Calculated properties

LaLuGa2O6 (space group P4/mmm) was studied in PBE, where its electron effective mass m* equals 0.61 m_e.
ScGaO3 (space group P63/mmc) was studied in mBJ, where its electron effective mass m* equals 0.48 m_e.